Calculated properties

C5H5NICl in P-1, no. 2; r2SCAN+rVV10; effective mass of holes at an angle of 4° to [110] 5.9 m₀; effective mass of holes at an angle of 10° to [1−11] 13 m₀
Ni3Sn2V(PO4)6 in R3, no. 146; r2SCAN+U; m_h (∥ ab) 40 m₀
Cs2ZnPdCl6 in I4/mmm, no. 139; r2SCAN+rVV10; m_h (∥ ab) 2.3 m₀; effective hole mass along the crystallographic c axis 1.8 m₀
Cs2TiO(P2O7) in P2_12_12_1, no. 19; DFT-r2SCAN; hole mass along the b-axis 18 m₀; effective hole mass along the crystallographic c axis 20 m₀; effective hole mass parallel to a 23 m₀